{"formula": "Hf7TaN4", "sg": "P3m1", "case": "ε_biax = +0.8% in the (0001) plane", "xc": "DFT (r2SCAN)", "density of states within about 0.4 eV of the Fermi level [states/eV per atom]": 0.517, "energy relative to the unstrained cell [meV/atom]": 2.487, "mean in-plane stress, positive in tension [GPa]": 3.337}
{"formula": "Ni9GdMg2", "sg": "R-3m", "xc": "TASK", "density of states within about 0.4 eV of the Fermi level [states/eV per atom]": 0.817, "largest spin moment on one atom [μB]": 6.742}